Computed values

Within PBE+D3, NaCl-type LaSe is found to have a DOS within ~0.4 eV of E_F of 0.626 states/eV per atom.

The point defect Hf_Ti (next to 3 S and 3 Se) in Ti3SeS2 (P-6m2) (1 in 12) was studied in PBE, where its DOS within ~0.4 eV of E_F equals 0.360 states/eV per atom.

Within LDA, Cu4Zr3Si2 (P-62m) is found to have a DOS within ~0.4 eV of E_F of 0.419 states/eV per atom.

The point defect Se_I (next to 4 Hf) in Hf2P3I3 (Pm) (16.7% Se) was studied in PBE+D3(BJ), where its DOS within ~0.4 eV of E_F equals 0.230 states/eV per atom.

Within WC, Y2AsBr3 (P4/mmm) is found to have a DOS within ~0.4 eV of E_F of 0.245 states/eV per atom.

The point defect La_Sr in a sheet of CuSr2O2I2 (25% La) was studied in r²SCAN, where its DOS within ~0.4 eV of E_F equals 0.092 states/eV per atom.

Within PBE, Al2Mo (P4/mmm) is found to have a DOS within ~0.4 eV of E_F of 0.445 states/eV per atom.

Within r²SCAN, a neutral Sn vacancy in Au5CuSn6 (R-3) (24-atom cell) is found to have a DOS within ~0.4 eV of E_F of 0.351 states/eV per atom.

The point defect V_Ag (q = 0) (next to 8 Ag and 4 Au) in SnInAg9Au (P4mm) (24-atom cell) was studied in AM05, where its DOS within ~0.4 eV of E_F equals 0.306 states/eV per atom.

Within MS2, W substituting for Zr in HfZrN2 (P4/mmm) (under -0.8% of biaxial strain in the (001) plane, 1 in 8) (remark: doubtful) is found to have a DOS within ~0.4 eV of E_F of 0.301 states/eV per atom.

Co3Ti3Si2Ge (P-6) was studied in AM05, where its DOS within ~0.4 eV of E_F equals 0.749 states/eV per atom.

Within r²SCAN, the point defect Sb_In (q = 0) in ordered In0.5Ga0.5Sb (Cm) (36-atom cell) is found to have a DOS within ~0.4 eV of E_F of 0.371 states/eV per atom.

Within r²SCAN, the point defect P_S (next to 6 Mo) in MoTiCS (P-6m2) (25% P) is found to have a DOS within ~0.4 eV of E_F of 0.465 states/eV per atom.

The point defect V_Mn (q = 0) in MnCaSi (P4/nmm) (24-atom cell) was studied in PBEsol, where its DOS within ~0.4 eV of E_F equals 0.751 states/eV per atom, its spin polarisation near the Fermi level equals -0.69 %, its total magnetic moment per cell equals 10.06 Bohr magnetons and its maximum spin magnetic moment on a single atom equals 2.003 Bohr magnetons.

Within optB88-vdW, the point defect P_Se (site 3 of 4) in ReMo2WSe8 (Imm2) (6.25% P) is found to have a DOS within ~0.4 eV of E_F of 0.241 states/eV per atom.

Within WC, ordered Co2Hf0.5Zr0.5SiGe (Amm2) is found to have a DOS within ~0.4 eV of E_F of 0.647 states/eV per atom and an alloy formation enthalpy from the Cmmm parent compounds Co4HfZrSi4 and Co4HfZrGe4 of 0.73 meV atom⁻¹.